Al (Fm-3m), Cu-Ti pair (Cu on Al's site and Ti on Al's site), 108-site supercell, 2.91 Å apart, on lattice sites 2.82 Å apart, sharing 4 host neighbours by RPBE on rescaled r2SCAN geometries (remark: the same calculation in r2SCAN missed its lab check on indium's pairs in Cu and Ag; takes r2SCAN's k-mesh correction, which is too large for this functional; may not be converged with the k-mesh) => E$_b$ (positive if bound) -0.012 eV